Simulation summary

rev-vdW-DF2 gives La on Mo's site in free-standing monolayer 2H-MoTe2 (remark: not checked against measurements) a formation energy when neutral (from double-hcp La and bcc Mo) of 0.18 eV. r2SCAN+rVV10 gives Ni substituting for W adjacent to V_S in free-standing monolayer 2H-WS₂ (remark: a lower bound, as the guest's own compounds aren't counted; not checked against measurements) a formation energy at q = 0 under tungsten-rich conditions with face-centered cubic nickel as the Ni source of 4.46 eV and a formation energy at q = 0 under sulfur-rich conditions with face-centered cubic nickel as the Ni source of 3.19 eV. HSE06 gives tellurium-for-sulfur substitution paired with a neighbouring sulfur vacancy within the same sulfur sublayer of free-standing 1L 2H-MoS₂ (remark: not checked against measurements) an E_f (q = 0) vs. solid Te and α-S of 3.91 eV. HSE06 gives Ru on Se's site in free-standing monolayer 2H-MoSe2 (remark: a hybrid suits the metal reservoir poorly; a lower bound, as the guest's own compounds aren't counted; not checked against measurements) a formation energy E_f of the neutral defect in the Mo-rich limit, relative to hcp Ru of 2.94 eV and a formation energy E_f of the neutral defect in the Se-rich limit, relative to hcp Ru of 4.10 eV. r2SCAN+rVV10 gives N atom adsorbed on the surface of a freestanding 1T-PtS₂ monolayer (remark: the same atoms are lower as another defect; not checked against measurements) a neutral-state formation energy with gaseous N₂ as the reference phase of 2.53 eV.